DFT results

formula & symmetry & observed & method & computed VBM–CBM gap [eV] \\
\hline
rhombohedral Tl$_{2}$FeTiO$_{6}$ & R3, rhombohedral & - & r2SCAN+U & 0.0 \\
monoclinic SrNi$_{2}$(AsO$_{4}$)$_{2}$·2H$_{2}$O & C2/m, monoclinic & - & HSE06 & 5.0 \\
cubic Ca$_{3}$Mo$_{2}$Si$_{3}$O$_{12}$ & Ia-3d, cubic & - & HSE06 & 3.4 \\
tetragonal ScHf$_{4}$Ru$_{5}$ & P4/mmm, tetragonal & - & r2SCAN & 0.0 \\
PdF2-type NiF2 & Pa-3 & NiF2 (P42/mnm): band gap 9.0 eV & HSE06 & 5.9 \\
monoclinic Sr$_{2}$Pd$_{6}$In & C2/m, monoclinic & - & r2SCAN & 0.0 \\
orthorhombic Ca$_{8}$In$_{2}$SiN$_{4}$ & Ibam, orthorhombic & - & HSE06 & 0.4 \\
monoclinic PdZn$_{2}$ & C2/c, monoclinic & - & r2SCAN & 0.0 \\